First-principles data

hcp La was studied in r2SCAN, where its B_0 equals 25 GPa. When La (dhcp, P63/mmc) is measured, the bulk modulus is 24.3 GPa. Within LDA, Ba4Pd (Pm-3m) is found to have a B_0 of 20 GPa. Within PET-OMAD-S (machine-learned potential), ordered Ti1.5Zr0.5InC (P-3m1) is found to have a B_0 of 122 GPa. RbCuMgS2 (Cmme) was studied in PET-OMAD-S (machine-learned potential), where its B_0 equals 24 GPa.